Simulation summary

BaCu2SnS4 (space group C2221); r2SCAN meta-GGA; formation energy from the elements -0.94 eV per atom
SnAl2S4 (space group P4_32_12); r2SCAN+rVV10; formation energy from the elements -1.01 eV per atom
SrCs2B3CN2 (space group C2); r2SCAN+rVV10; formation energy from the elements -0.70 eV per atom
Al3FeZr2 (space group R-3m); r2SCAN meta-GGA; formation energy from the elements -0.50 eV per atom
RbY2BiTe2 (space group P-3m1); r2SCAN+rVV10; formation energy from the elements -1.48 eV per atom
Fe3Mn3Si2 (space group R3m); r2SCAN meta-GGA; formation energy from the elements -0.20 eV per atom
Y2O2(CO3) (yttrium oxycarbonate) (space group C2/c); r2SCAN+D4; formation energy from the elements -3.13 eV per atom
WONH (space group P3m1); r2SCAN+rVV10; formation energy from the elements -1.22 eV per atom
InAlP2O8 (space group C2/m); r2SCAN meta-GGA; formation energy from the elements -2.54 eV per atom
Ru2Ni8PrLa (space group Pmma); r2SCAN meta-GGA; formation energy from the elements -0.15 eV per atom
ScInO3 (space group R3c); HSE06 hybrid DFT; formation energy from the elements -2.64 eV per atom
Ta2KRbTe2O12 (space group Imm2); HSE06 hybrid DFT; formation energy from the elements -1.99 eV per atom
Th2KSb3 (space group P-3m1); r2SCAN+rVV10; formation energy from the elements -0.94 eV per atom
Sn9HgSe18 (space group C2/m); r2SCAN+rVV10; formation energy from the elements -0.41 eV per atom
Bi3AlBa3 (space group Cmce); r2SCAN+rVV10; formation energy from the elements -0.98 eV per atom
Na2Si25C24H15I (space group P1); r2SCAN meta-GGA; formation energy from the elements -0.26 eV per atom
TiMgCu2Te4 (space group P-42m); r2SCAN+rVV10; formation energy from the elements -0.58 eV per atom
Sc18Cs2S21 (space group P-62m); r2SCAN+rVV10; formation energy from the elements -2.12 eV per atom
MgCs2S3 (space group P-1), spin-paired calculation; r2SCAN+rVV10; formation energy from the elements -1.31 eV per atom
AlZn2 (space group I4/mmm); r2SCAN meta-GGA; formation energy from the elements 0.04 eV per atom
Al3ZnCu2PdRh (space group P4mm); r2SCAN meta-GGA; formation energy from the elements -0.60 eV per atom
Au7Ni (space group Fm-3m); r2SCAN meta-GGA; formation energy from the elements 0.07 eV per atom
SrGe4O9 (space group P321); HSE06 hybrid DFT; formation energy from the elements -1.96 eV per atom
Ba4Te3 (space group I-43d); r2SCAN+rVV10; formation energy from the elements -1.73 eV per atom